Computed values

According to SevenNet-0+D3(BJ) (machine-learned potential), BaMgZr2O6 in I-42m (remark: doubtful: the cell and its end members may not have kept one structure) has an energy of mixing from BaZrO3 and MgZrO3 in the I4/mcm structure of -33.33 meV/atom.